Calculated properties

DFT-r2SCAN predicts that the (100) orthorhombic InRu3Sc2 surface (#65) (t_film = 4.4 Å) has a calculated Eg of 0.0 eV.
HISS predicts that a sheet of HfTi2VSe8 (P2/m) (2 layers) has a calculated Eg of 0.0 eV.
DFT-HSE06 gives monoclinic GeN8Si2Sn3 (#8) a calculated Eg of 2.5 eV.
As measured, MoTe2 (2H, P63/mmc) has a band gap of 1.0 eV (bulk, indirect). vdW-DF-cx predicts that 3R-MoTe2 (#160) has a calculated Eg of 0.8 eV.
DFT-r2SCAN gives the (11-20) hexagonal Co3Zn surface (#187) (t_film = 3.8 Å) a calculated Eg of 0.0 eV.
HSE03 gives orthorhombic Ge2NiY (#63) a calculated Eg of 0.0 eV.
rVV10 predicts that monoclinic Br2ClY (#12) has a calculated Eg of 3.5 eV.
DFT (LDA) gives Pd3PtCu4 (Im-3m) a calculated Eg of 0.0 eV.